Simulation summary

| compound | symmetry | method | avg. NN distance at the Pd site (9 neighbors) [Å] |
|---|---|---|---|
| In2PdAu | Pm | r2SCAN | 2.877 |